We ran r2SCAN+SOC on a Ca3Pd4Bi2(1 1 0) slab [No. 12] (t_film = 8.4 Å) and found that its workfunction is 3.51 eV.